Simulation summary

[r2SCAN+rVV10] monoclinic Ta6S(100) with a tetragonal Ti3Ge(110) overlayer, coincidence cell 2: work of separation = 4.08 J/m², shortest distance across = 2.40 Å, contact potential = -0.106 eV
[r2SCAN+rVV10] P-3m1 Sc2C(01-11) on Fm-3m ZrN(100): work of separation = 3.08 J/m², shortest distance across = 2.16 Å, contact potential = 0.970 eV
[r2SCAN+rVV10] orthorhombic YScO3(110) with an orthorhombic PbO(100) overlayer: work of separation = 0.482 J/m², shortest distance across = 2.44 Å, interface dipole = 0.269 eV
[r2SCAN+rVV10] hexagonal NbSi2(0001) with a TiSi2(001) (Fddd) overlayer: work of separation = 4.91 J/m², shortest distance across = 2.55 Å, contact potential = -0.465 eV
[r2SCAN+rVV10] Fm-3m LaSb(100) on Pm-3m SrTl(100): work of separation = 0.997 J/m², shortest distance across = 2.91 Å, contact potential = -0.156 eV
[r2SCAN+rVV10] orthorhombic TiSi(001) with a tetragonal CoPt(100) overlayer: work of separation = 4.15 J/m², shortest distance across = 2.23 Å, contact potential = 0.825 eV
[r2SCAN+rVV10] R-3m GaGeTe(0001) on P-3m1 CaZn2P2(0001): work of separation = 0.433 J/m², shortest distance across = 2.95 Å, interface dipole = -0.807 eV
[r2SCAN+rVV10] cubic Cu(111) with a trigonal Ti6O(0001) overlayer: work of separation = 4.15 J/m², shortest distance across = 2.47 Å, contact potential = -0.204 eV
[r2SCAN+rVV10] tetragonal Cu2CdGeTe4(001) with a cubic PtSn2(110) overlayer (remark: this method failed a lab check: work of separation): work of separation = 0.691 J/m²
[r2SCAN+rVV10] cubic NbN(100) with a cubic HoRh(100) overlayer: work of separation = 2.89 J/m², shortest distance across = 2.11 Å, contact potential = 1.27 eV
[r2SCAN+rVV10] Fm-3m Al(111) on P-3c1 Mg4Ta2O9(0001) (remark: this method failed a lab check: work of separation): work of separation = 0.614 J/m²
[r2SCAN+rVV10] tetragonal InGaP2(001) [zincblende (100)] with a hexagonal Re(10-10) overlayer (remark: this method failed a lab check: work of separation): work of separation = 2.98 J/m²
[r2SCAN+rVV10] monoclinic Ni3Sn4(001) with a cubic ThP(100) overlayer: work of separation = 1.65 J/m², shortest distance across = 3.15 Å, contact potential = -1.49 eV
[r2SCAN+rVV10] cubic BN(110) with a rhombohedral BaTiF6(10-10) overlayer: work of separation = 0.690 J/m², shortest distance across = 1.47 Å, interface dipole = -1.78 eV
[r2SCAN+rVV10] tetragonal MgF2(100) with an orthorhombic Nb2B3(010) overlayer, coincidence cell 2 (remark: this method failed a lab check: work of separation): work of separation = 0.873 J/m²
[r2SCAN+rVV10] rhombohedral LiPb(10-11) with a hexagonal AuSn(10-10) overlayer: work of separation = 1.33 J/m², shortest distance across = 2.70 Å, contact potential = 1.57 eV